{"compound": "BaLaPt2Bi2", "space_group": "P-3m1", "system": "on the lattice of BaLaNi2Bi2", "method": "WC", "density of states within about 0.2 eV of the Fermi level [states/eV per atom]": 0.399}
{"compound": "CrB-type yttrium monosilicide", "space_group": "No. 63", "system": "-4.5% uniaxial strain along [010]", "method": "LDA", "density of states within about 0.2 eV of the Fermi level [states/eV per atom]": 0.514, "mean Fermi velocity [10⁵ m/s]": 4.418, "energy relative to the unstrained cell [meV/atom]": 31.25, "uniaxial stress, positive in tension [GPa]": -11.13}
{"compound": "ZrCu2Hg", "space_group": "No. 225", "method": "HSE12", "density of states within about 0.2 eV of the Fermi level [states/eV per atom]": 0.242, "mean Fermi velocity [10⁵ m/s]": 7.345}
{"compound": "Ti3RhAl3Sn2", "space_group": "No. 189", "method": "LDA", "density of states within about 0.2 eV of the Fermi level [states/eV per atom]": 1.097}
{"compound": "TaNbTi2C2", "space_group": "No. 156", "system": "on the lattice of TaNbMo2C2", "method": "TPSS", "density of states within about 0.2 eV of the Fermi level [states/eV per atom]": 0.920}
{"compound": "MoFe2AlN", "space_group": "P4/mmm", "method": "LDA", "density of states within about 0.2 eV of the Fermi level [states/eV per atom]": 0.642, "spin polarisation near the Fermi level [%]": -45.77, "largest spin moment on one atom [μB]": 1.800}
{"compound": "ordered Ca0.5Sr1.5Zn", "space_group": "No. 99", "method": "r2SCAN", "density of states within about 0.2 eV of the Fermi level [states/eV per atom]": 0.813, "Drude plasma energy (mean over directions) [eV]": 3.632, "Drude plasma energy (in the basal plane) [eV]": 3.702, "Drude plasma energy (along c) [eV]": 3.489, "resistivity times mean free path, ρλ (mean over directions) [10⁻¹⁶ Ω m²]": 20.45, "resistivity times mean free path, ρλ (in the basal plane) [10⁻¹⁶ Ω m²]": 19.29}
{"compound": "Ti4ZnInN2", "space_group": "No. 187", "system": "-2% uniaxial strain along [1-100]", "method": "rMS-RPBEl", "density of states within about 0.2 eV of the Fermi level [states/eV per atom]": 0.457}
{"compound": "Sc2AgSi2", "space_group": "No. 127", "method": "LDA (VWN)", "density of states within about 0.2 eV of the Fermi level [states/eV per atom]": 0.520}
{"compound": "LaTaNbPt2", "space_group": "I-4m2", "method": "M11-L", "density of states within about 0.2 eV of the Fermi level [states/eV per atom]": 1.178}
{"compound": "Lu2PdAg", "space_group": "No. 123", "method": "HSE06", "density of states within about 0.2 eV of the Fermi level [states/eV per atom]": 0.441}
{"compound": "Fe2Al", "space_group": "No. 140", "method": "HISS", "density of states within about 0.2 eV of the Fermi level [states/eV per atom]": 0.243, "spin polarisation near the Fermi level [%]": 3.59, "largest spin moment on one atom [μB]": 3.054}